DFT results

crystal & case & method & remark & base-10 logarithm of the reverse rate coefficient in s⁻¹ at 250 °C & lg of the reactive collision probability at the surface at 250 °C \\
\hline
clean Ru(0001) surface & reaction HfCl4 → HfCl3* + Cl* at a full inhibitor layer of acetylacetone (enol) (bound by Hacac → C5H7O2* + ½ H2; 2.5 per nm²), less one molecule per cell,, 1.57 nm² supercell, gas pressure 10 Pa & transition-state theory on rev-vdW-DF2//r²SCAN+rVV10 & not checked against measurements; with estimated vibrations & 6.6 & 0.0 \\
bare TiN(100) surface & reaction RuO4 → RuO3* + O* at a full inhibitor layer of N,N-dimethylaniline (bound by PhNMe2 → C8H10N* + ½ H2; 2.2 per nm²), 1.78 nm² supercell, gas pressure 10 Pa & transition-state theory on optB88-vdW//r²SCAN+rVV10 & not checked against measurements; an unconfirmed saddle; its electronic state is in doubt; with estimated vibrations & 9.0 & 0.0 \\